Within PBEsol, the (100) surface of LaFeSi [P4/nmm] (10.1 Å film) is found to have a surface energy σ of 1.56 J m⁻².
A (001)-oriented film of Fe$_{3}$Ni$_{2}$ (about 13 Å thick ({100} on the underlying tetragonal axes), with Pd for the outermost Ni) was studied in PBEsol, where its computed band gap E$_{g}$ equals 0.00 eV.
Within r2SCAN+SOC, YSc$_{2}$InGa$_{2}$N$_{6}$ [Cm, #8] (remark: doubtful: it includes the strain energy of another functional's geometry) is found to have a heat of formation of -1.01 eV/atom.
A sheet of Mg4I3Br5 was studied in HSE06@PBE, where its ionization potential (IP) equals 6.91 eV.
Within LDA, the (11-20) surface of CdHgTe2 [P3m1] (9.2 Å film) is found to have an EA of 4.39 eV.
Within PBE, GaScO$_{3}$ [C2/m, #12] is found to have a computed band gap E$_{g}$ of 3.37 eV.
A (11-20)-oriented surface of CaAl$_{2}$Si$_{2}$ [P-3m1, #164] (6.2 Å film) was studied in LDA, where its near-Fermi-level density of states (DOS, window half-width ≈ 0.2 eV) equals 0.294 states/eV per atom.
The P$_\text{S}$ defect (site 1 of 3) in TaMoS$_{3}$Se [P3m1, #156] (1 in 12) was studied in vdW-DF-cx (remark: doubtful: it includes the strain energy of another functional's geometry), where its energy of substitution equals 2.30 eV.
Within PBE, GaAlNP [R3m, #160] is found to have a unit-cell edge length a of 3.549 Å and a lattice constant c of 17.54 Å.
Within HSE06@PBE, a (11-20)-oriented surface of ordered Si$_{0.5}$Ge$_{0.5}$ [R3m, #160] (13.9 Å film, hydrogen-capped) is found to have an ionization potential (IP) of 4.82 eV.
A (110)-oriented film of ZnSe (about 10 Å thick, with S for the outermost Se) was studied in PBEsol, where its ionization potential (IP) equals 5.75 eV.
The (010) surface of GeSiN2O [Cc] (11.4 Å film) was studied in PBE, where its EA equals 4.24 eV.
Within MACE-MPA-0 (machine-learned potential), Ti3GeO8 [Imm2] is found to have a heat of formation of -2.79 eV/atom.
A (100)-oriented surface of Rh$_{2}$CoNi$_{2}$Al$_{5}$ [C2/m, #12] (5.9 Å film) was studied in PBEsol, where its surface energy σ equals 2.05 J m⁻².
A (0001)-oriented surface of β-Si$_{3}$N$_{4}$ (7.3 Å film) was studied in LDA, where its ionization potential (IP) equals 5.91 eV.
Within r2SCAN+D3(BJ), the V$_\text{In}^{0}$ defect (site 3 of 6) in In$_{6}$PAs$_{5}$ [Cm, #8] (36-atom cell, from the pure elements) (remark: doubtful: it includes the strain energy of another functional's geometry) is found to have an E$_{form}$ of 4.05 eV.
Within HSE06@PBE, the (11-20) surface of In2GaP3 [P3m1] (6.1 Å film) is found to have a computed band gap E$_{g}$ of 1.17 eV.
A (100)-oriented surface of marcasite-type RuTe$_{2}$ (10.7 Å film) was studied in PET-OMAD-S (machine-learned potential), where its surface energy σ equals 1.50 J m⁻².
Within PBEsol, a two-dimensional crystal of B$_{3}$PN$_{2}$ is found to have an average in-plane Young's modulus of the sheet of 208.5 N/m.
A two-dimensional crystal of ordered In$_{0.5}$Ga$_{0.5}$Se [P3m1, #156] (1 layer) was studied in optB86b-vdW (remark: doubtful), where its EA equals 4.61 eV.
Within PBE, InGaSc$_{2}$O$_{6}$ [Cm, #8] is found to have a density of 4.679 g/cm^3, a ⟨d$_{NN}$⟩ of 1.966 Å, a unit-cell edge length a of 13.29 Å, a unit cell dimension b of 3.294 Å, a lattice constant c of 6.165 Å and a β (conventional cell) of 103.0 °.
Within PBEsol, a (111)-oriented surface of L12 Fe$_{3}$Pt [Pm-3m, #221] (6.4 Å film) is found to have a computed band gap E$_{g}$ of 0.00 eV.
The (100) surface of MoGeSi [Pmn21] (3.4 Å film) was studied in LDA, where its near-Fermi-level density of states (DOS, window half-width ≈ 0.2 eV) equals 0.585 states/eV per atom.
Within MACE-MPA-0 (machine-learned potential), Lu$_{2}$TaAsO$_{8}$ [Cm, #8] is found to have a Hill shear modulus of 78.38 GPa, a polycrystalline Young's modulus (Hill) of 201.3 GPa, an ω$_{max}$(Γ) of the simulation cell of 832.2 cm⁻¹, a Poisson's ratio ν$_{H}$ in the Hill approximation of 0.284, a polycrystalline longitudinal sound velocity of 5.572 km/s and a S-wave velocity of the polycrystalline material of 3.059 km/s.